## a shorted capacitor of polar (Pca21) Hf0.5Zr0.5O2 (001) between W(110) electrodes, 8 cation planes thick, ordered alloy, bcc W strained to fit the film, abrupt single-domain model, polarization counted from cubic fluorite, with 1 O added for each outermost cation at its top interface, at the bottom electrode
PBEsol with a finer k-mesh on r²SCAN+rVV10 geometries results
remark: the same calculation in r2SCAN+rVV10 missed its lab check; includes any change in the interface's bonding
change in electron Schottky barrier height on polarization reversal (P away from minus toward the electrode): -0.50 eV